Computed values

Calculations on B8Ga23GdN32 (12-1) (P1) with r²SCAN yield a surface formation energy of 1.57 J m⁻². Calculations on Vac_Pd[0] in LuPd2Sc (Fm-3m) (Pd-rich) with r²SCAN yield a formation enthalpy of 2.11 eV. With r2SCAN+U, we obtain for MoO5P (P4/n) an O₂ evolution overvoltage of 0.87 V, a reaction free energy of the OH* → O* step of 1.12 eV, an OH adsorption free energy of 1.61 eV and an absolute deviation of ΔG_O − ΔG_OH from 1.6 eV of 0.48 eV. With r2SCAN+D4, we obtain for Bi(HSeO3)(SeO3) (Cmc21) an elastic shear modulus of 7 GPa and a Young's modulus of 18 GPa.